formula; symmetry; case; method; electron affinity (EA) [eV]
InCu3O2; R-3m, rhombohedral; (0001)-oriented surface, 6.5 Å film; PBEsol; 3.92
HfZrO4; Pmmn, orthorhombic; (010)-oriented surface, 7.1 Å film; HSE06@PBE; 1.61